the aqueous reaction S(O)2(OH)(OOH) + SiH(OH)3 → H2SO4 + Si(OH)4, undissociated molecules at 1 mol/L in pure water, no explicit solvent
functional: ωB97M-V/C-PCM//B3LYP-D4
remark: checked against only a few measurements
Gibbs energy of reaction at 25 °C: -464.5 kJ/mol

the aqueous reaction HBr + Zn(OH)(SH)(H2O)2 → H2S + ZnBr(OH)(H2O)2, undissociated molecules at 1 mol/L in pure water, no explicit solvent
functional: PBE0-D3(BJ)/SMD//B3LYP-D4
remark: checked against only a few measurements
Gibbs energy of reaction at 25 °C: -69.1 kJ/mol

aqueous conversion of CH₃C(O)OOH + Si(OH)₃(Si(GeH₃)₂(SiH₃)) into CH₃COOH + Si(OH)₃(OSi(GeH₃)₂(SiH₃)), undissociated molecules at 1 mol/L in pure water, no explicit solvent
functional: ωB97M-V/SMD//B3LYP-D4
remark: checked against only a few measurements
Gibbs energy of reaction at 25 °C: -515.9 kJ/mol
electronic energy of reaction: -523.3 kJ/mol

HF + SiF₃(CH₂Cl) reaction yielding CH₃Cl + SiF₄ in water, undissociated molecules at 1 mol/L in pure water, no explicit solvent
functional: DLPNO-CCSD(T)/CBS//B3LYP-D4 plus ωB97M-V/SMD solvation
remark: checked against only a few measurements; the continuum hydrates HF too weakly
Gibbs energy of reaction at 25 °C: -127.7 kJ/mol

HF + Si(NH₂)(SiH₃)₂(NHSiH₃) reaction yielding SiH₃(NH₂) + SiF(NH₂)(SiH₃)₂ in water, undissociated molecules at 1 mol/L in pure water, no explicit solvent
functional: r2SCAN-D4/SMD//B3LYP-D4
remark: checked against only a few measurements; the continuum hydrates HF too weakly
Gibbs energy of reaction at 25 °C: -78.8 kJ/mol

HF + Zr(OH)(OSiH₃)₃ reaction yielding SiH₃(OH) + ZrF(OH)(OSiH₃)₂ in water, undissociated molecules at 1 mol/L in pure water, no explicit solvent
functional: LC-ωPBE-D3(BJ)/SMD//B3LYP-D4
remark: checked against only a few measurements; the continuum hydrates HF too weakly
Gibbs energy of reaction at 25 °C: -36.5 kJ/mol

HF + Si(OH)₃(SiH₂F) reaction yielding SiH₃F + SiF(OH)₃ in water, undissociated molecules at 1 mol/L in pure water, no explicit solvent
functional: LC-ωPBE-D3(BJ)/SMD//B3LYP-D4
remark: checked against only a few measurements; the continuum hydrates HF too weakly
Gibbs energy of reaction at 25 °C: -156.5 kJ/mol

the aqueous reaction HF + SiH2(OH)(GeH3) → SiH2F(GeH3) + H2O, undissociated molecules at 1 mol/L in pure water, no explicit solvent
functional: DLPNO-CCSD(T)/CBS//B3LYP-D4 plus ωB97M-V/SMD solvation
remark: checked against only a few measurements; the continuum hydrates HF too weakly
Gibbs energy of reaction at 25 °C: -31.5 kJ/mol

the aqueous reaction H2O + ZrF3(OSi(OH)3) → Si(OH)4 + ZrF3(OH), undissociated molecules at 1 mol/L in pure water, no explicit solvent
functional: ωB97M-V/SMD//B3LYP-D4
remark: checked against only a few measurements
Gibbs energy of reaction at 25 °C: 2.9 kJ/mol
electronic energy of reaction: 30.3 kJ/mol

the aqueous reaction SiHF2(SiH3) + HOCl → HCl + SiF2(OH)(SiH3), undissociated molecules at 1 mol/L in pure water, no explicit solvent
functional: PBE0-D3(BJ)/SMD//B3LYP-D4
remark: checked against only a few measurements
Gibbs energy of reaction at 25 °C: -364.5 kJ/mol

SiHF₂(SiH₃) + HOCl reaction yielding HCl + SiHF₂(OSiH₃) in water, undissociated molecules at 1 mol/L in pure water, no explicit solvent
functional: LC-ωPBE-D3(BJ)/SMD//B3LYP-D4
remark: checked against only a few measurements
Gibbs energy of reaction at 25 °C: -459.6 kJ/mol

HCl + Ge(OH)(OGeH₃)₃ reaction yielding GeH₃(OH) + GeCl(OH)(OGeH₃)₂ in water, undissociated molecules at 1 mol/L in pure water, no explicit solvent
functional: LC-ωPBE-D3(BJ)/SMD//B3LYP-D4
remark: checked against only a few measurements
Gibbs energy of reaction at 25 °C: -27.8 kJ/mol

reaction H₃PO₄ + Ge(OH)(OGeH₃)₃ → P(O)(OH)₂(OGe(OH)(OGeH₃)₂) + GeH₃(OH) in aqueous solution, undissociated molecules at 1 mol/L in pure water, no explicit solvent
functional: ωB97M-V/C-PCM//B3LYP-D4
remark: checked against only a few measurements
Gibbs energy of reaction at 25 °C: 8.2 kJ/mol

aqueous reaction CH3C(O)OOH + H16GeSi9 (SMILES [SiH2]1[SiH]2[SiH2][SiH]3[SiH2][SiH]1[SiH2][SiH]([SiH2]2)[GeH2]3) → CH3COOH + H16GeOSi9 (SMILES [O]1[GeH2][SiH]2[SiH2][SiH]3[SiH2][SiH]1[SiH2][SiH]([SiH2]3)[SiH2]2), undissociated molecules at 1 mol/L in pure water, no explicit solvent
functional: LC-ωPBE-D3(BJ)/SMD//B3LYP-D4
remark: checked against only a few measurements
Gibbs energy of reaction at 25 °C: -388.7 kJ/mol

aqueous reaction CH3C(O)OOH + H16GeO2Si9 (SMILES O[Si]1(O)[SiH]2[SiH2][SiH]3[SiH2][SiH]([SiH2]2)[SiH2][GeH]1[SiH2]3) → CH3COOH + H16GeO3Si9 (SMILES O[Si]1(O)[O][GeH]2[SiH2][SiH]3[SiH2][SiH]([SiH2][SiH]1[SiH2]3)[SiH2]2), undissociated molecules at 1 mol/L in pure water, no explicit solvent
functional: ωB97M-V/SMD//B3LYP-D4
remark: checked against only a few measurements
Gibbs energy of reaction at 25 °C: -449.9 kJ/mol
electronic energy of reaction: -457.6 kJ/mol

the aqueous reaction HCl + Al(OH)2(NHAlF2(H2O))(H2O) → Al(OH)2(NH2)(H2O) + AlF2Cl(H2O), undissociated molecules at 1 mol/L in pure water, no explicit solvent
functional: ωB97M-V/C-PCM//B3LYP-D4
remark: checked against only a few measurements
Gibbs energy of reaction at 25 °C: -48.9 kJ/mol